DFT results

Within optB88-vdW//rev-vdW-DF2, RuCl₂(CO)₂(a) → RuCl₂(CO)(a) + CO(a) on nitrogen-precovered ruthenium (0001) at 5.9 N nm⁻² (1.02 nm² cell) (remark: this method puts whole depositions too far uphill; the layer rearranges into a higher form than its reference, and a lower one may exist) is found to have a reaction energy (each species adsorbed separately) of -0.12 eV. MoHOCl₃(a) → MoOCl₃(a) + H(a) on the Mo(110) facet was studied in optB88-vdW//rev-vdW-DF2 (remark: this method puts whole depositions too far uphill), where its reaction energy (each species adsorbed separately) equals -0.56 eV.